Computed values

GGA-PBEsol run on CoFeTaTi in F-43m finished: formation energy per atom = -0.29 eV/atom
GGA-PBEsol run on AlNi4Hf2Mg in P-3m1 finished: formation energy per atom = -0.48 eV/atom
GGA-PBEsol run on MoW4TaN6 in P-6m2 finished: formation energy per atom = -0.51 eV/atom
r²SCAN run on Li4BaSb2 in R-3m finished: formation energy per atom = -0.94 eV/atom
SevenNet-l3i5 (machine-learned potential) run on Mg3Au2Zn in Cmmm finished: formation energy per atom = -0.46 eV/atom
MACE-MPA-0 (machine-learned potential) run on VPd6In in P4/mmm finished: formation energy per atom = -0.38 eV/atom
r2SCAN+rVV10 run on WOBr2I2 in P1 finished: formation energy per atom = -1.05 eV/atom
PET-OMat-S (machine-learned potential) run on PbCdSn2SeS3 in Cm finished: formation energy per atom = -0.47 eV/atom
r²SCAN run on Ti2TaAlIr4Co8 in Fmm2 finished: formation energy per atom = -0.36 eV/atom
r2SCAN+D3(BJ) run on SnZrHfSe6 in R-3, R-3 ordering, 0% unlike pairs finished: formation energy per atom = -1.16 eV/atom
PET-OMat-S (machine-learned potential) run on SrMg2InGe in I4mm finished: formation energy per atom = -0.39 eV/atom
rSCAN run on In3GaN2Sb2 in Pm (remark: doubtful: it includes the strain energy of another functional's geometry) finished: formation energy per atom = -0.02 eV/atom